Calculations on Ir3Pt (P63/mmc, hexagonal) with DFT-PBEsol yield a DOS near E_F (about ±0.2 eV) of 1.528 states/eV per atom.

Calculations on LiZn (Fd-3m, cubic) with rSCAN yield a DOS near E_F (about ±0.2 eV) of 0.277 states/eV per atom and a mean Fermi velocity ⟨v_F⟩ of 10.96 10⁵ m/s.

Calculations on the Hf3C2N(001) surface (I4/mmm, tetragonal) (13.7 Å film) with AM05 yield a DOS near E_F (about ±0.2 eV) of 0.162 states/eV per atom.

Calculations on a (100)-oriented slab of ordered Zr0.5Ti0.5Si (about 7 Å thick (on the ordered crystal's own axes)) with DFT-r2SCAN (remark: doubtful: the average over energy may be far from the value at the Fermi level itself, and can even change the other way) yield a DOS near E_F (about ±0.2 eV) of 0.520 states/eV per atom.